Cd₁₁MoAs₂₄ (space group P2, No. 3), (001)-oriented surface by r²SCAN+rVV10 -> surface energy σ 0.58 J m-2